Calculated properties

DFT-r2SCAN predicts that WTlOBr4 in C2/m, No. 12 (+0.8% biaxial strain in the (100) plane) has an electronic DOS in a window of about ±0.2 eV centered on the Fermi energy of 0.867 states/eV per atom.